Computed values

crystal; space group; system; functional; remark; result
a-InGaZnO (In:Ga:Zn = 2:3:1); -; "Zn atom (bonded to 5 O; to 4 O without the defect; 2.58 Å from the defect) at an O vacancy (charge +2; the missing O was bonded to 2 In, 1 Ga and 1 Zn; nearest metals In at 2.1 Å, Ga at 2.2 Å, In at 2.3 Å, Zn at 2.6 Å and In at 3.2 Å)"; r2SCAN; "not checked against measurements; a learned potential made the glass; without the cell's charged background, about 0.2 eV higher per unit of positive charge; with the core hole its sign may differ"; "initial-state Zn 1s core-level binding energy shift relative to the Zn average in the defect-free film 0.14 eV; ΔEB(Zn 1s, initial state) with respect to the same site in the defect-free cell 0.32 eV"
amorphous Ga-Zn oxide (Ga:Zn = 2:1); -; "Zn atom (with a share of the trapped electrons; neighbours O at 1.96, 2.00 and 2.05 Å; nearest metal Ga at 2.49 Å; 1.58 Å from the defect) at an O vacancy (charge 0; the missing O was bonded to 2 Ga and 1 Zn; nearest metals Ga at 1.5 Å, Ga at 1.6 Å, Zn at 1.6 Å, Zn at 3.7 Å and Ga at 3.8 Å)"; r2SCAN; "such values missed their lab check; a learned potential made the glass"; "zinc-67 quadrupolar coupling C_Q -7.1 MHz; electric field gradient asymmetry parameter 0.42"
chlorinated rutile TiO2(110) (2.6 terminal Cl/nm², 2.6 bridging Cl/nm²); -; etch step *TiCl2 + *O + HF(g) + H2O(g) → *TiCl2-F + *O-H + H2O(g), where F is shared with Ti (HF splitting its H-F bond over TiCl2 and O, with H2O as the proton's relay), site containing one Ti center with initial ligands O (1.83, 1.84, 1.96, 2.01 Å) and Cl (2.47, 2.50 Å), 1.15 nm² slab cell; RPBE//r2SCAN+rVV10; "not checked against measurements; includes the strain of a crowded layer; sensitive to the slab's thickness"; joint adsorption energy of both molecules prior to reaction, with negative values for bound states -0.65 eV
monoclinic HfO2; -; barium–tantalum defect pair (Ba_Hf–Ta_Hf), spin-polarized, total moment 0 μB at charge state +1 and 1 μB at charge state 0; HISS; "a lower electronic state was found; one charge is never the lowest (negative U); such values missed their lab check"; vertical photoluminescence energy for electron capture at charge +1 0.11 eV
a-InGaZnO (In:Ga:Zn = 3:2:1); -; "In atom (bonded to 6 O; 3.66 Å from the defect) at interstitial H (charge +1; as a hydroxyl; nearest metals Ga at 2.4 Å, In at 2.6 Å, Ga at 2.7 Å, Ga at 2.7 Å and In at 3.2 Å)"; r2SCAN; "such values missed their lab check, which had only other elements; a learned potential made the glass"; "C_Q(¹¹⁵In) -166 MHz; electric field gradient asymmetry parameter 0.70"
CH3CH2OH* dissociation to CH2CH2OH* and H* on Rh(111) with 1.9 preadsorbed methylcyclopentadienyl groups per nm²; -; simulation cell of 1.57 nm² in the surface plane; harmonic transition-state theory on r2SCAN+rVV10//rev-vdW-DF2; "the same calculation in rev-vdW-DF2 missed its lab check on clean surfaces' barriers; any barrier to entering the layer is left out; the slab's lower magnetic state isn't used"; log10 γ (reaction probability per gas-phase collision with the surface, no blocking by the layer, 300 °C) -2.5
SnO2 (amorphous); -; reaction Sn-O + CH3OH → Sn-OCH3 + H-O of one molecule with one Sn-O bond, one site chosen for a low-lying TS, d(Sn–O) = 1.93 Å, ∠Sn–O–Sn = 141°, 5 O on the attacked Sn, 2 Sn on the leaving O; rev-vdW-DF2 on r2SCAN+rVV10 geometries; "barely checked against measurements; a learned potential made the glass; other bonds change too; probably about 0.2 eV too low, to judge by coupled cluster on molecules; the search is unsure in glasses with a metal; the attacked bond doesn't fully break"; "TS energy (relative to the isolated molecule and bare glass) 2.00 eV; reaction barrier measured from the molecule's most stable state beside the bond 0.58 eV"
2H-MoTe2; P63/mmc; erbium dopant on a molybdenum site (Er_Mo); HSE06; "a charge may not be stable; not checked against measurements; 4f levels left out"; "(3-/2-) defect level above the top of the valence band 1.14 eV; (3-/2-) defect level below the bottom of the conduction band 0.06 eV"
ZrN; Fm-3m; bismuth dopant on a zirconium site (Bi_Zr); r2SCAN; -; "Bader charge on Bi 1.52 e; μ(Bi) 0 μ_B; relaxation volume 8.7 Å³; d_min(Bi-N) 2.39 Å"
Al; Fm-3m; kink on the close-packed B-type step (triangular microfacet) on the (111) surface, no reconstruction, (17 19 9) vicinal surface with 8.2 Å wide terraces and a kink-kink distance of 12.8 Å, average for 11-fold coordinated Al atoms (neighbors within 3.41 Å); PBEsol; -; "atomic shift from the bulk-truncated position perpendicular to the vicinal plane (positive toward the vacuum) 0.08 Å; mean bond strain with respect to the bulk crystal 0.2 %"
layered hexagonal Zn0.67Mg0.33O, held flat, with Si substituted on 4.17% of cation sites and 4.17% of cation sites left vacant for charge compensation; -; zero external stress, random alloy modelled by one Zn28Mg16Si2O48 SQS; r2SCAN+rVV10; -; "average AIM (Bader) charge of Zn 1.30 e; average AIM (Bader) charge of Mg 1.74 e; average AIM (Bader) charge of Si 3.29 e; average AIM (Bader) charge of O -1.48 e"
ZnInGaO4; R3m; cerium dopant on a gallium site (Ce_Ga), ordered approximant, net defect charge +1 e, 1×10²⁶ defects/m³, e-ph scattering omitted; HSE06 (partly with r2SCAN force constants) + T-matrix and Boltzmann transport; "the same calculation in r2SCAN missed its lab check on dopants that give free carriers; the defect's scattering is probably a little low; the real, disordered material conducts heat much less well"; "average phonon-defect scattering rate at 0.5 THz 0.017 ns⁻¹; average phonon-defect scattering rate at 1 THz 0.34 ns⁻¹; average phonon-defect scattering rate at 1.5 THz 3.0 ns⁻¹; average phonon-defect scattering rate at 2 THz 27 ns⁻¹; average phonon-defect scattering rate at 3 THz 71 ns⁻¹; average phonon-defect scattering rate at 4 THz 40 ns⁻¹"
alpha-quartz SiO2; -; carbon–hydrogen defect pair (C_Si–H_i), M_tot = 1 μ_B at q = 0, M_tot = 0 μ_B at q = -1, metastable state at q = -1; HSE06; "it has rearranged away from the named sites; one charge is never the lowest (negative U)"; "mass-weighted displacement ΔQ between charge states 0 and -1 2.71 amu^½ Å; maximum atomic displacement between charge states 0 and -1 0.47 Å"
alpha-Al2O3; R-3c; gallium–gallium defect pair (Ga_Al–Ga_Al), charge -1, spin 1/2, about C1 symmetry, nucleus: O with 3 Al at 1.81 to 1.92 Å and 1 Ga at 1.98 Å, 1.98 Å from the atom with the most spin; PBEsol on HSE06 geometries; this charge is never the stable one; "¹⁷O Fermi contact term -144 MHz; electron–nuclear dipolar coupling constant T for ¹⁷O (A∥ = A_iso + 2T) -13.4 MHz; ¹⁷O quadrupolar coupling constant CQ 1.85 MHz; Voronoi spin population of the atom 0.094 electrons"
unsupported 5-cation-layer Hf0.5Zr0.5O2 (211) slab cleaved from the antipolar Pbca phase; -; clean film at a biaxial strain of +1.5%, Hf planes alternating with Zr planes, indexed to a 10.0 × 5.2 × 5.1 Å bulk cell; r2SCAN+rVV10; "the same calculation in HSE06 missed its lab check; it may have no barrier to the lower form; only metastable; the k-mesh can miss a band edge"; "IP (bulk VBM, higher-vacuum-level side) 7.36 eV; ionization energy (IE) from the bulk VBM to the lower of the two faces' vacuum levels 7.32 eV"
Ga-Zn-O in the amorphous phase (Ga:Zn at. ratio 1:5); -; 78 O atoms, pristine structure from quench run 7; r2SCAN; "not checked against measurements; a learned potential made the glass"; "standard deviation of per-atom O 1s binding-energy shifts in the initial-state approximation 0.33 eV; min. O 1s ΔEB (initial state, vs. mean) -0.82 eV; largest positive deviation of the initial-state O 1s core-electron binding energy (CEBE) from its mean over the atoms 0.79 eV"
ligand redistribution NbI5(g) + SiH2Cl2(g) → NbHI4(g) + SiHCl2I(g); -; -; transition-state theory with Eckart tunneling on r2SCAN-D4//ωB97X-D3(BJ); not checked against measurements; "log₁₀[k∞(100 °C)/(cm³ molec⁻¹ s⁻¹)] -25.3; log₁₀[k∞(200 °C)/(cm³ molec⁻¹ s⁻¹)] -23.3; log₁₀[k∞(300 °C)/(cm³ molec⁻¹ s⁻¹)] -21.9; log₁₀[k∞(400 °C)/(cm³ molec⁻¹ s⁻¹)] -21.0"
reaction of adsorbed IrCl(CO)3 with adsorbed hydrogen to form adsorbed Ir(CO)3 and adsorbed HCl on Al/Ir-terminated IrAl(110) carrying 7.8 preadsorbed H atoms per nm²; -; simulation cell of 1.02 nm² in the surface plane; r2SCAN+rVV10//rev-vdW-DF2; "the same calculation in rev-vdW-DF2 missed its lab check on clean surfaces' barriers; the layer rearranges into a higher form than its reference, and a lower one may exist; the clean surface's value is doubtful"; ΔΔE_TS (covered − clean, each vs. gas phase) 0.24 eV
dissociation of adsorbed SiH4 into adsorbed SiH3 and adsorbed H on the Si-terminated (011) surface of MnP-type RhSi (b < a < c setting) precovered with 8.8 Cl per nm²; -; simulation cell of 1.58 nm² in the surface plane; optB88-vdW//rev-vdW-DF2; not checked against measurements; surface reaction energy ΔE, each adsorbate in its own cell -0.73 eV
a-GaF3; -; reaction Ga* + 3 F* + 3 C2H6(g) → Ga vacancy + Ga(C2H5)3(g) + 3 HF(g) at a top Ga atom (originally bonded to 5 F), lateral cell area of 1.39 nm²; r2SCAN+rVV10; "this method missed its lab check on which materials etch; one site of one small amorphous model"; overall energy of reaction per atom etched 6.30 eV
amorphous In-Ga oxide (In:Ga = 1:1); -; "O atom (bonded to 3 In; 3.36 Å from the defect) at an O vacancy holding one H (charge +1; as H on metal; the missing O was bonded to 3 In and 1 Ga; nearest metals Ga at 1.9 Å, In at 2.3 Å, In at 2.6 Å, In at 2.7 Å and Ga at 3.6 Å)"; LAK on r2SCAN geometries; "such values missed their lab check; a learned potential made the glass"; ¹⁷O quadrupolar coupling constant C_Q 3.99 MHz
hydroxylated MgO(111) surface (13.1 bridging OH/nm²); -; band of the antisymmetric N-C stretch of CH3 bonded to N (3 modes per cell) at the reacting site after the step O-H* + Hf(NMe2)4 → O-Hf(NMe2)3* + HNMe2, lateral cell size 0.9 nm²; PBEsol; "not checked against measurements; the product may have lower forms; rough, from few k-points"; infrared intensity per cell, sum of the two in-plane polarizations 230 km/mol
amorphous In-Zn oxide (In:Zn = 2:1); -; "In atom (bonded to 6 O; to 5 O without the defect; 3.71 Å from the defect) at an O vacancy holding one H (charge -1; as H on metal; the missing O was bonded to 3 In; nearest metals In at 1.7 Å, In at 1.9 Å, In at 2.2 Å, In at 3.3 Å and In at 3.7 Å)"; r2SCAN; "such values missed their lab check, which had only other elements; a learned potential made the glass; it may ionize in a larger cell; metals trap two of the electrons, and in HSE06 such forms are almost never as stable as charge +1"; "C_Q(¹¹⁵In) -271 MHz; electric field gradient asymmetry parameter 0.70"
amorphous In-Ga-Zn oxide (In:Ga:Zn = 1:4:1); -; "In atom (bonded to 6 O; 2.82 Å from the defect) at interstitial H (charge -1; as a hydroxyl; nearest metals Ga at 2.4 Å, Ga at 2.7 Å, In at 2.8 Å, In at 3.0 Å and Ga at 3.1 Å)"; LAK on r2SCAN geometries; "such values missed their lab check, which had only other elements; a learned potential made the glass; metals trap two of the electrons, and in HSE06 such forms are almost never as stable as charge +1"; C_Q(¹¹⁵In) 303 MHz
bixbyite In2O3; -; barium dopant on an indium site (Ba_In), In(S6) site, q = -1, without phonon-carrier scattering; HSE06 (partly with r2SCAN force constants) + T-matrix and Boltzmann transport; "the same calculation in r2SCAN missed its lab check on dopants that give free carriers; the defect's scattering is probably a little low; rough, as an atom is too loosely held to be harmonic"; "defect concentration for a 10% reduction in lattice thermal conductivity at 300 K 3.9e+19 cm⁻³; defect concentration for a 50% reduction in lattice thermal conductivity at 300 K 7.2e+20 cm⁻³"
the reaction Ru(CH3)Cl(CO)3* → RuCl(CO)3* + CH3* on Al/Ru-terminated RuAl(110); -; -; rev-vdW-DF2; this method puts whole depositions too far uphill; surface reaction energy ΔE, each adsorbate in its own cell -0.10 eV
unpassivated (10-10) face of wurtzite ZnO; -; ordered monolayer of the alcohol C12H26O (R-OH → RO* + H*, R = dodecyl, H* on a surface anion), 2-molecule cell, 3.98 molecules/nm²; rev-vdW-DF2; "this kind of calculation missed its lab check; such tilts were far too large; protons moved, so the layer isn't quite the equation's product"; average inclination of the tails to the substrate normal 46 degrees
reaction Ti(CH3)2(Cp)* → Ti(CH3)2* + (Cp)* on Si/Ti-terminated C54-TiSi2(131) (axes a < b < c); -; -; r2SCAN+rVV10//rev-vdW-DF2; this method puts whole depositions too far uphill; surface reaction energy ΔE, each adsorbate in its own cell -0.40 eV
tetragonal SrTiO3; I4/mcm; Na on Sr's site, charge -1, atom: Sr with 12 O at 2.65 to 2.88 Å, 3.9 Å from the defect; r2SCAN; -; "QTAIM atomic charge of Sr in the ground state 1.63 e; change in Sr Bader charge relative to the perfect crystal 0.00 e"
polar orthorhombic (Pca21) Hf0.5Zr0.5O2 with Sn on 6.25% of the cation sites; -; (111) film, +2% biaxial strain, Hf15Zr15Sn2O64 SQS cell, homogeneous polarization switching via the tetragonal phase; HSE06 on r2SCAN+rVV10 geometries; not checked against measurements; polarization switching barrier 49.0 meV per formula unit
AlN(10-10), with one F on each top Al and one H on each top N; -; etch step *NH + HI(g) → I (on 1 Al) + *NH-H (HI splitting its H-I bond), 0.93 nm² cell; r2SCAN+rVV10; -; "zero-point contribution to the activation barrier measured from the adsorbed reactant 0.01 eV; zero-point energy correction to the TS energy with respect to the isolated reactants 0.04 eV; change in zero-point energy upon adsorption, before reaction 0.03 eV; change in zero-point energy from the separated reactants to the product 0.15 eV"
monoclinic ZrO2; -; aluminum–hydrogen defect pair (Al_Zr–H_i), charge -1, spin 1/2, about C1 symmetry, nucleus: Zr with 7 O at 2.05 to 2.30 Å, 5.79 Å from the atom with the most spin; r2SCAN on HSE06 geometries; this charge is never the stable one; Voronoi spin population of the atom 0.010 electrons